First-principles data

Crystal	Space group	System	experiment	Theory	Remark	Formation energy [eV/atom]
SnSc₂Te₄	-	sheet	-	PET-OMat-S (machine-learned potential)	-	-0.9
ordered Sn₀.₅Ge₀.₂₅Si₀.₂₅	R3m, No. 160	-	-	LDA	doubtful: it includes the strain energy of another functional's geometry	0.2
ordered BeSe₀.₅S₀.₅	P4̄m2, No. 115	-	-	SevenNet-0 (machine-learned potential)	-	-0.9
Sn₄CdSTe₄	R3m, No. 160	-	-	SevenNet-0 (machine-learned potential)	-	-0.3
In₃PAsSb	Cm, No. 8	-	-	PBE	-	-0.2
Gd2V2MoCr4	P21/c	-	-	PBE+U	-	0.4
Hf3ZrO8	P1	-	-	LDA	doubtful: it includes the strain energy of another functional's geometry	-3.9
Fe3Si	Pm-3n	-	Fe3Si (Fm-3m): formation enthalpy = -93.8 kJ/mol (298 K)	PET-OMat-S (machine-learned potential)	-	-0.3
NbMo₃Se₈	Pmm2, No. 25	-	-	r2SCAN+D3(BJ)	-	-0.8
YbGeBiCl	R3m, No. 160	-	-	rev-vdW-DF2	-	-1.0
ordered Co₂Si₀.₂₅Ge₀.₇₅	P6̄m2, No. 187	-	-	PBEsol	doubtful: it includes the strain energy of another functional's geometry	-0.2
Ni₂Au₃Al₃	P4mm, No. 99	-	-	WC	doubtful: it includes the strain energy of another functional's geometry	-0.3